Simulation summary

compound  space group  case  theory  remark  result
BaV3O8  C2/m  +2% biaxial strain in the (001) plane, other dimensions held  DFT-r2SCAN  -  net magnetic moment μ 0.08 μB/atom
Hg3Zn2Te5  I-4m2  lattice fixed to that of Cd2Hg3Te5  B3LYP  -  calculated minimum direct energy gap 0.545 eV
MgGeSe3  Pnma  -  DFT-HSE06  -  calculated minimum direct energy gap 0.343 eV
FeTa3  Pm-3n  -  DFT-HSE06  -  ΔHf 0.32 eV/atom
Al5GaN5As  P1  +2.4% biaxial strain in the (001) plane, other dimensions held  DFT-HSE06  -  electron effective mass m* 0.25 m_e
In3PAsSb  Pm  ε_biax = +2% in the (001) plane  PET-OMAD-S (machine-learned potential)  -  cell volume per atom 30.0 Å³/atom
Mo2IrGe2  P4/mbm  -  DFT-PBEsol  -  cell volume per atom 15.0 Å³/atom
SnSr6O8  Fm-3m  -  DFT-PBEsol  -  static relative permittivity 13.2
Al4Ni2Mn  R-3m  -  BEEF-vdW  doubtful: it includes the strain energy of another functional's geometry  ΔHf -0.48 eV/atom
SnCaC2O6  R-3  -  DFT-PBEsol  -  calculated bandgap 3.46 eV
niobium monosulfide  Fm-3m  -  RPA@r2SCAN  -  ΔHf -0.70 eV/atom
Ga4NAs3  Cm  at 10 GPa  DFT (LDA)  -  calculated bandgap 0.00 eV
AgMoCl6  R-3  uniaxial [1-100] strain of +2%  AM05  -  net magnetic moment μ 0.12 μB/atom
PbTi4N2  Cmcm  -  DFT-PBEsol  -  ΔHf -1.14 eV/atom
MoRh6Sn  P4/mmm  -2% biaxial strain in the (001) plane  MGGAC  -  mean density of states in a window of roughly ±0.2 eV centred on EF 0.569 states/eV per atom
platinum disulfide  P-3m1  lattice fixed to that of NiS2  vdW-DF-cx  -  elastic tensor component C13 88.01 GPa; elastic tensor component C33 115.8 GPa; elastic tensor component C44 124.6 GPa; Poisson's ratio νH in the Hill approximation 0.253